Computed values

amorphous InGaZnO4 (a-InGaZnO4), Ga atom (bonded to 5 O at 1.88 to 1.99 Å), quenched structure 2, no defects
functional: LAK on r²SCAN geometries
remark: such values missed their lab check; a learned potential made the glass
C_Q(⁷¹Ga): 28.4 MHz